DFT results

Crystal, Space group, Method, Result
Sr₄BiAsO, I4mm, r2SCAN+rVV10, me* (∥ ab) 0.22 m_0; effective mass of electrons along the crystallographic c axis 0.98 m_0
K₂ErBiSe₄, P2/m, r2SCAN+rVV10, b-axis electron effective mass 0.20 m_0; conduction-band effective mass at 5° from the a axis 0.39 m_0; electron effective mass at 5° from c* 2.0 m_0
Ca2ZrTiN4, P2/m, r2SCAN, b-axis electron effective mass 0.30 m_0; electron mass 2° off the [101] direction 0.32 m_0; conduction-band effective mass along the [10−1] axis 0.50 m_0
α-samarium sesquisulfide, Pnma, r2SCAN, effective mass of electrons along the crystallographic c axis 0.39 m_0; b-axis electron effective mass 0.39 m_0; electron effective mass along the a axis 0.42 m_0
VSF₃, P2₁/c, r2SCAN+U, electron effective mass along the a axis 5.6 m_0; b-axis electron effective mass 17 m_0
Cs₂CuPS₄, Fddd, r2SCAN+rVV10, b-axis electron effective mass 0.73 m_0; effective mass of electrons along the crystallographic c axis 0.83 m_0; electron effective mass along the a axis 0.99 m_0
ZnSc₂F₈, C2/m, r2SCAN, b-axis electron effective mass 4.6 m_0; electron effective mass in a direction tilted 22 degrees from the c axis 5.2 m_0; electron mass 4° off the [101] direction 8.7 m_0
Bi₂Pd₃O₈, C2/m, r2SCAN, electron effective mass at 11° from c* 0.63 m_0; conduction-band effective mass at 11° from the a axis 1.2 m_0; b-axis electron effective mass 1.6 m_0
MgSb₂Te₄, R-3m, r2SCAN+rVV10, me* (∥ ab) 0.20 m_0; effective mass of electrons along the crystallographic c axis 0.27 m_0
Na₃I₂Cl, Immm, r2SCAN+rVV10, b-axis electron effective mass 0.31 m_0; effective mass of electrons along the crystallographic c axis 0.32 m_0; electron effective mass along the a axis 0.34 m_0
Gd3GaO6, Cmc21, r2SCAN, electron effective mass along the a axis 0.56 m_0; effective mass of electrons along the crystallographic c axis 0.59 m_0; b-axis electron effective mass 0.60 m_0
ZnMoF₆, C2/m, r2SCAN+U+rVV10, electron mass 6° off the [10−1] direction 24 m_0; electron mass 6° off the [101] direction 35 m_0
Rb₃UNp₂Se₆, C2/m, r2SCAN+rVV10, conduction-band effective mass at 3° from the a axis 0.28 m_0; b-axis electron effective mass 0.42 m_0; electron effective mass at 3° from c* 0.75 m_0
Tl₃PaV₂Se₆, C2/m, r2SCAN+rVV10, electron effective mass in a direction tilted 8 degrees from the c axis 0.67 m_0; effective electron mass at 8° to the a* axis 0.98 m_0; b-axis electron effective mass 1.3 m_0
Cs₂CuCdBr₆, I4/mmm, r2SCAN+rVV10, me* (∥ ab) 2.1 m_0; effective mass of electrons along the crystallographic c axis 36 m_0
RbPb₂PuCl₈, Pmmm, r2SCAN+rVV10, electron effective mass along the a axis 38 m_0
Cr₃Al, Immm, r2SCAN, electron effective mass along the a axis 0.55 m_0; b-axis electron effective mass 1.1 m_0; effective mass of electrons along the crystallographic c axis 1.5 m_0
KHgP₃O₉, P2₁2₁2₁, r2SCAN, electron effective mass along the a axis 0.67 m_0; b-axis electron effective mass 0.98 m_0; effective mass of electrons along the crystallographic c axis 1.1 m_0
Li₅US₅, C2/m, r2SCAN, b-axis electron effective mass 4.8 m_0; electron mass 21° off the [101] direction 7.2 m_0; electron mass 8° off the [10−1] direction 32 m_0
strontium oxyorthosilicate, P4/ncc, r2SCAN, me* (∥ ab) 0.43 m_0; effective mass of electrons along the crystallographic c axis 0.42 m_0
NaLiMoCl₆, P-31c, r2SCAN+U, me* (∥ ab) 2.5 m_0; effective mass of electrons along the crystallographic c axis 2.0 m_0
PbPaUS₆, P-31c, r2SCAN+rVV10, me* (∥ ab) 20 m_0
Ca₃Co(CN)₃, P6₃/m, r2SCAN, me* (∥ ab) 0.77 m_0; effective mass of electrons along the crystallographic c axis 1.4 m_0
RbGdZnTe₃, Cmcm, r2SCAN+rVV10, electron effective mass along the a axis 1.4 m_0; effective mass of electrons along the crystallographic c axis 3.5 m_0; b-axis electron effective mass 12 m_0
Ba3SrIrO6, R-3c, r2SCAN, me* (∥ ab) 4.3 m_0; effective mass of electrons along the crystallographic c axis 7.8 m_0
Na2OsO5(O2), P21, r2SCAN, electron mass 14° off the [101] direction 5.1 m_0; b-axis electron effective mass 11 m_0; electron mass 16° off the [10−1] direction 33 m_0
ordered ZrSe₁.₅S₀.₅, Pmn2₁, r2SCAN+rVV10, b-axis electron effective mass 0.43 m_0; electron effective mass along the a axis 0.72 m_0
BaSrMgAsP, Cmc21, r2SCAN+rVV10, electron effective mass along the a axis 0.19 m_0; effective mass of electrons along the crystallographic c axis 0.71 m_0; b-axis electron effective mass 0.88 m_0
TlCm₃O₆, Cmc2₁, r2SCAN, effective mass of electrons along the crystallographic c axis 0.34 m_0; b-axis electron effective mass 0.52 m_0; electron effective mass along the a axis 0.55 m_0
KLiBaBr4, P21/m, r2SCAN+rVV10, b-axis electron effective mass 0.46 m_0; electron effective mass in a direction tilted 2 degrees from the c axis 0.48 m_0; effective electron mass at 2° to the a* axis 0.64 m_0
MnV₂TeO₇, P-1, r2SCAN+U, electron effective mass along the a axis 5.6 m_0; electron effective mass at 6° from c* 29 m_0
C8H8CuN6O4, P21/c, r2SCAN+rVV10, effective mass of electrons along the crystallographic c axis 1.6 m_0; b-axis electron effective mass 1.7 m_0